We ran DFT (r2SCAN) on ScHf9N12 [C2/m] and found that its bulk modulus is 227 GPa.

When PdIn [Pm-3m] is calculated with DFT-LDA, the bulk modulus is 152 GPa.